First-principles data

Q: What does r²SCAN on PBEsol geometries give for a random distribution of interstitial boron in cubic iridium (Fm$\bar{3}$m) (c = 2.9/100 per lattice site)?
A: The DOS at E$_{F}$ is 0.85 states/(eV atom).